Calculated properties

| compound | system | functional | remark | transition level ε(+1/0) measured down from the CBM [eV] | transition level ε(0/-1) measured down from the CBM [eV] | transition level ε(+1/-1) measured from the VBM [eV] | transition level ε(+1/0) measured from the VBM [eV] | transition level ε(0/-1) measured from the VBM [eV] |
|---|---|---|---|---|---|---|---|---|
| single N-for-O substitution in a low-density model of amorphous InGaZnO4 at 5.53 g/cm³ | average over sites | HSE06 (relaxed in HSE06) | a learned potential made the glass; not checked against measurements, and a related check on crystals missed | 0.87 | 0.94 | 1.67 | 1.70 | 1.64 |